Simulation summary

[DFT-r2SCAN] TlBOF2 (Pnma): volume = 14.3 Å³ per atom